Simulation summary

- Au1 Ir3 Y4 in P4/mmm, No. 123: PET-OMat-S (machine-learned potential) isotropic shear modulus μ (Hill approximation) 36.84 GPa, VRH Young's modulus 99.70 GPa, elastic stiffness c11 141.7 GPa, elastic stiffness c12 111.0 GPa, elastic stiffness c13 85.34 GPa, elastic stiffness c33 170.4 GPa
- Ga3 In1 Ni4 in R-3m, No. 166: MS1 mean density of states in a window of roughly ±0.2 eV centred on E<sub>F</sub> 0.439 states/eV per atom
- As3 Ge1 Nb2 in P-4m2, No. 115: PBEsol elastic stiffness c33 300.3 GPa, elastic stiffness c44 75.07 GPa, Poisson's ratio (Voigt–Reuss–Hill average) 0.279, longitudinal sound speed in the polycrystalline material 5.639 km/s, polycrystalline transverse sound velocity 3.122 km/s, Debye temperature from elastic wave velocities 403.0 K
- CHN<sub>5</sub>O<sub>3</sub> in Cc, No. 9: mTASK calculated bandgap energy 4.34 eV